First-principles data

β-Si₃N₄(0001) with 6.0 NH₂/nm² and 6.0 NH/nm², band of the Si-N stretch of NH2 bonded to Hf and Si (the lower in wavenumber of 2 such; one mode per cell) at the reacting site after the step N-H* + N-Hf(NH2)3* → (N)2Hf(NH2)2* + NH3 (earlier: HfCl4 binds at N-H and loses Cl as HCl, then NH3 replaces the grafted group's Cl with NH2, releasing HCl (three times)), supercell cross-section 1.5 nm² by r2SCAN+rVV10 (remark: such values missed their lab check in r2SCAN+rVV10; the product may have lower forms) → harmonic wavenumber 761 cm-1
TiRu [Pm3̄m, No. 221], F at a vacancy trap on the Ru sublattice by RPBE on rescaled r2SCAN geometries (remark: not checked against measurements) → log10 of the vacancies per host atom needed to trap half of the F (100 °C) -45.4, log10 of the vacancies per host atom needed to trap half of the F (400 °C) -25.3, log10 of the vacancies per host atom needed to trap half of the F (800 °C) -15.9
amorphous ternary oxide containing indium and gallium in a mole ratio of 1 to 2, O atom (bonded to 1 In and 2 Ga; 3.58 Å from the defect) at an O vacancy holding two H (charge 0; as two H on metals; the missing O was bonded to 3 Ga; nearest metals Ga at 1.9 Å, Ga at 2.3 Å, Ga at 2.7 Å, Ga at 3.0 Å and Ga at 3.3 Å) by r2SCAN (remark: not checked against measurements; a learned potential made the glass; includes a lasting rearrangement of the glass; with the core hole its sign may differ) → initial-state O 1s binding-energy shift (relative to its element's mean in the defect-free film) -1.00 eV, initial-state O 1s binding-energy shift (relative to the same atom without the defect) -0.14 eV
gaseous VF5, name: vanadium pentafluoride by binary-encounter-Bethe (BEB) theory on G0W0 levels//ωB97X-D3(BJ) (remark: not checked against measurements) → total electron-impact ionization cross section at 20 eV 1.07 Å², total electron-impact ionization cross section at 30 eV 3.80 Å², total electron-impact ionization cross section at 50 eV 6.82 Å², total electron-impact ionization cross section at 70 eV 8.20 Å², total electron-impact ionization cross section at 100 eV 8.96 Å², total electron-impact ionization cross section at 200 eV 8.45 Å²
AlSb [F4̄3m, No. 216], S substituting for Sb at the Al core of a 30° Shockley partial, Burgers vector 1/6⟨112⟩, line along ⟨110⟩, glide plane (111), core structure: glide set, with its core atoms paired along the line, one defect per 17.5 Å of line by r2SCAN (remark: this method missed its lab check in Si; includes the potential of a charged line, which depends on the cell) → binding energy to the dislocation (positive if they attract, charge +1) 0.60 eV
zinc-blende GaP [F4̄3m, No. 216], Os-on-Ga substitution, charge 0, spin 1/2, about C3v symmetry, nucleus: Os with 4 P at 2.27 to 2.30 Å, part of the defect and with the most spin by HSE06 (remark: transition-metal guests' couplings missed their lab check; much of the isotropic part may be the PAW potential's error; the PAW potential made test molecules' isotropic parts too large; the orbital term is left out, and may be large; the isotropic part lacks core polarization; in a test radical the isotropic part was over 25% off the all-electron value) → principal ¹⁸⁹Os hyperfine value (smallest in size) 79.2 MHz, principal ¹⁸⁹Os hyperfine value (middle in size) -198 MHz, principal ¹⁸⁹Os hyperfine value (largest in size) -198 MHz
acid hydrolysis of the Si–O bond in the SiO₂ cluster model SiF₃-OSiH₃ by aqueous H₃O⁺, no explicit water beyond the model, etchant concentration 1 mol·L⁻¹, associative mechanism by PBE0-D3(BJ)/SMD//B3LYP-D4 (remark: this method missed its lab check; with so few waters the barrier may be far off) → Gibbs energy barrier at 25 °C (largest rise from the reactants or any minimum reached first) 110.7 kJ/mol, log10 of the Eyring rate per bond in s⁻¹ (25 °C, 1 mol/L of etchant) -6.6
bare Cu(111) slab, surface Cu atom (bonded to 2 H and 9 Cu; 0.1 Å above the adsorbate-free surface's top heavy atom) beside the adsorbed product of the step SiH2* → SiH* + H* (earlier: SiH4 dissociates at its bond to H, then the fragment gives H to the face), coverage = 1.14/nm2 by r2SCAN ΔSCF on r2SCAN+rVV10 geometries (remark: its lab check passed, but had no case like this; the product may have lower forms) → core-level Cu 2p3/2 binding energy (from the Fermi level, calibrated to one measured line) 932.83 eV, core-level Cu 2p3/2 binding-energy shift (relative to the substrate's own line) 0.02 eV, initial-state part of the Cu 2p3/2 shift (relative to the substrate's own line) 0.05 eV, final-state (screening) part of the Cu 2p3/2 shift (relative to the substrate's own line) -0.03 eV
bare tungsten (110) substrate, band of the C-C stretch of CH bonded to two C and W (mixed with the bend of CH bonded to two C and two W; bend of CH bonded to two C and W; the highest in wavenumber of 3 such; one mode per cell) at the reacting site after the step aniline → NHPh* + H* (aniline dissociates at a bond to H), supercell cross-section 1.1 nm² by PBEsol (remark: such values missed their lab check in r2SCAN+rVV10; the product may have lower forms) → harmonic wavenumber 1356 cm-1
h-BN [P63/mmc], N on B's site next to a vacancy of B, at the measured lattice, charge 0, spin 1/2, about Cs symmetry, nucleus: B with 3 N at 1.39 to 1.47 Å, 1.39 Å from the atom with the most spin by PBEsol on HSE06 geometries → isotropic ¹¹B hyperfine coupling a -4.99 MHz, axial ¹¹B hyperfine coupling b (A∥ = a + 2b) 3.40 MHz, quadrupole coupling eQVzz/h of ¹¹B 3.37 MHz, net spin on the atom (in its Voronoi cell) 0.001 electrons
cadmoselite (CdSe), Bi-on-Se substitution by HSE06 (remark: not checked against measurements) → highest stable charge 3 e, lowest stable charge -1 e
gas-phase proton-transfer reaction IrH₂F₄ + H₂ → IrH₃F₃ + HF by ωB97X-D3(BJ) → H-H distance (reacting bond in the second reactant) 0.76 Å, H-H Mayer bond order (reacting bond in the second reactant) 1.00